Computed values

[PBEsol] BaZnIn4 (P21/m), Eu-for-Ba substitution (EuBa), substituted fraction x = 1/4: density of states within about 0.4 eV of the Fermi level = 0.549 states/eV per atom, spin polarisation near the Fermi level = 28.04 %, net spin moment of the cell = 6.931 μB, largest spin moment on one atom = 6.858 μB
[HISS] LaYPt2 (Amm2), (010) surface, d_slab = 5.7 Å: calculated band gap = 0.00 eV
[LDA] Ti3CuGa3 (C2/m), (100) surface, d_slab = 9.8 Å (remark: doubtful: it includes the strain energy of another functional's geometry): surface energy = 2.52 J/m2
[LDA] U2SbN2 (I4/mmm), (101) surface, d_slab = 7.3 Å: density of states within about 0.2 eV of the Fermi level = 1.929 states/eV per atom, spin polarisation near the Fermi level = 97.66 %, largest spin moment on one atom = 1.223 μB
[r2SCAN] BaMg2N2O8 (P-3): electron effective mass = 0.60 m_e
[r2SCAN] B19 TiPd (Pmma), Pt-for-Pd substitution (PtPd), substituted fraction x = 1/16: lattice constant a = 4.570 Å, lattice constant b = 2.774 Å, lattice constant c = 4.870 Å, mean distance from the doped site to its 12 nearest neighbours = 2.785 Å, change in volume per atom = -0.003 %
[r2SCAN] Li2CuSn2, (001)-oriented slab, thickness of about 10 Å, with substitution of the outermost Li by Zn: work function = 4.45 eV
[PBEsol] MnNbO4 (I-4m2), (100) surface, d_slab = 3.9 Å: magnetic moment = 0.67 μB/atom
[HSE06] Ti2VO6 (Pnnm), (100) surface, d_slab = 9.3 Å: mean distance to the nearest neighbour = 1.813 Å, distance between the film's outermost nuclei = 9.017 Å, shortest distance between two atoms = 1.690 Å
[HSE12] Sc4BiS2 (P21/m): density of states within about 0.4 eV of the Fermi level = 0.342 states/eV per atom
[AM05] ZrF4 (Ccce), sheet, 3 layers: ionization potential = 9.74 eV
[HSE06] Sc2CuGa3 (P3m1), (11-20) surface, 4.2 Å film: density of states within about 0.2 eV of the Fermi level = 0.525 states/eV per atom
[r2SCAN] Zr2VMnGe2 (P-4m2), (001) surface, d_slab = 14.1 Å (remark: doubtful): density of states within about 0.2 eV of the Fermi level = 0.605 states/eV per atom, spin polarisation near the Fermi level = 21.43 %, largest spin moment on one atom = 2.980 μB
[r2SCAN] Y5RuCu4 (P4/mmm): density of states within about 0.2 eV of the Fermi level = 0.604 states/eV per atom
[HSE06] Zn5S4Se (I-4m2), (100) surface, 7.7 Å film: calculated band gap = 3.41 eV
[r2SCAN] BaIr8P4 (I4/m): density of states within about 0.4 eV of the Fermi level = 0.387 states/eV per atom